HSE06 gives Hf on Al's site next to Ti on Al's site in wurtzite AlN (P63mc) (charge +1, spin 1/2, about Cs symmetry, nucleus: Al with 4 N at 1.87 to 1.90 Å, 3.17 Å from the atom with the most spin, mean of 2 alike) an e²qQ/h of ²⁷Al of 2.11 MHz, a quadrupolar asymmetry parameter ηQ of 0.87, a spin-up minus spin-down electron count in the atom's Voronoi cell of 0.003 electrons, a PAW-sphere s spin population of the atom of 0.001 electrons and an integrated p spin density inside the atomic PAW sphere of 0.001 electrons.
PBEsol on HSE06 geometries gives an Ag-for-Al substitution in alpha-Al2O3 (R-3c) (charge 0, spin 1, about C3 symmetry, nucleus: Al with 6 O at 1.86 to 1.99 Å, 2.72 Å from the atom with the most spin) an e²qQ/h of ²⁷Al of 3.12 MHz and a spin-up minus spin-down electron count in the atom's Voronoi cell of -0.003 electrons.